With PBEsol+D3(BJ), we obtain for C5H4N2S2 (space group P21/m) a theoretical min. direct gap of 0.521 eV.
Calculations on MnPt9Y2 (space group I4/mmm) with PET-OMat-S (machine-learned potential) (remark: not the ground state) yield a formation energy per atom of -0.74 eV/atom.
With DFT (PBEsol), we obtain for VCu2 (space group Immm) a density of states within about 0.4 eV of the Fermi energy of 0.855 states/eV per atom, a shear modulus (VRH average) of 51.61 GPa, a polycrystalline Young's modulus (Hill) of 141.6 GPa, a highest Γ-point phonon frequency of the simulation cell of 292.2 cm⁻¹, a Poisson's ratio from the Hill-averaged bulk and shear moduli of 0.372 and a speed of sound (longitudinal, polycrystalline) of 5.514 km/s.
Calculations on MgCdCl2 (space group C2/m) with rVV10 yield a K_0 of 17 GPa.
With B3LYP, we obtain for AgBr3 (space group R-3m) a theoretical band gap of 1.54 eV.
With SCAN, we obtain for NbWSi2C4 (space group P3m1) a density of states within about 0.2 eV of the Fermi energy of 0.318 states/eV per atom.
With AM05, we obtain for Ag2Mn (space group C2/m) a net magnetic moment μ of 0.00 μB per atom.
With r2SCAN0, we obtain for ordered In0.5Ga0.375Al0.125As (space group P-4m2) (remark: doubtful) an optical reflectance for 589 nm light of 28.69 %, a n at 589 nm of 3.307, an extinction coefficient at 589 nm of 0.015 and a n at 193 nm of 2.002.
With DFT (PBEsol), we obtain for GaAl5P4Sb2 (space group Cm) (on the lattice of GaAl5P4As2) an electron effective mass of 0.34 m_0.
With PET-MAD-S 1.6+D3(BJ) (machine-learned potential), we obtain for Fr3HF2 (space group P-3m1) a K_0 of 22 GPa.
With DFT (PBEsol), we obtain for CoCr8 (space group I4/mmm) (+2.4% uniaxial strain along [100]) a density of states within about 0.2 eV of the Fermi energy of 0.995 states/eV per atom, a degree of spin polarisation around E_F of 14.25 %, a maximum local spin moment of 1.328 Bohr magnetons, a strain-induced change in total energy of 6.636 meV per atom and a σ_uniaxial (tensile > 0) of 7.828 GPa.
Calculations on WZ AlAs (+1% uniaxial strain along [0001]) with PBEsol+D3 yield an electron effective mass of 0.29 m_0. When unstrained AlAs (zincblende, F-43m) is measured, the electron mass is 0.35 m_e (X minimum).
With MACE-MPA-0 (machine-learned potential), we obtain for AlHf2N5TiW (space group Imm2) (remark: without LO-TO splitting) a highest optical phonon frequency at Γ of 545 cm⁻¹.
Calculations on LuNi5 (space group P6/mmm) (+2% uniaxial strain along [0001]) with hybrid DFT (HSE06) (remark: doubtful: the run may have ended in a false, metastable or unconverged electronic or spin state) yield a net magnetic moment μ of 0.37 μB per atom.
With HLE17, we obtain for ScAuIn5 (space group P4/mmm) (-2% uniaxial strain along [001]) a density of states within about 0.2 eV of the Fermi energy of 0.486 states/eV per atom.
Calculations on As2In6NPSb2 (space group Cm) with hybrid DFT (HSE06) yield a theoretical band gap of 0.00 eV.
With mBJ, we obtain for CaO6SnTe (space group P312) (+2% uniaxial strain along [1-100]) a theoretical band gap of 4.77 eV.
Calculations on CdF6Zr (space group R-3) with DFT (PBEsol) yield a cell length a of 5.935 Å, a cell length c of 14.62 Å, a density of 3.547 g cm⁻³ and an average nearest-neighbor distance of 2.028 Å.
With DFT (r2SCAN), we obtain for MgIr2CoC (space group P4/mmm) a transverse elastic wave velocity in the polycrystal of 2.930 km/s and a Θ_D (elastic) of 417.1 K.
Calculations on S3Sc2Y (space group P-3m1) (-3% uniaxial strain along [11-20]) with MACE-MPA-0 (machine-learned potential) yield a strain-induced change in total energy of 5.946 meV per atom and a σ_uniaxial (tensile > 0) of -3.467 GPa.
Calculations on NaO2Y (space group P63/mmc) (on the lattice of YAgO2) with DFT (r2SCAN) yield a theoretical min. direct gap of 2.485 eV.
With WC, we obtain for RhV7 (space group I4/mmm) (-3% biaxial strain in the (001) plane) a theoretical band gap of 0.00 eV.
With HSE12, we obtain for TlSe-type In0.5Ga0.5Te (space group I4/mcm) a theoretical band gap of 0.35 eV.
With MACE-MPA-0 (machine-learned potential), we obtain for Ba4I2STe (space group P-1) a formation energy per atom of -1.68 eV/atom.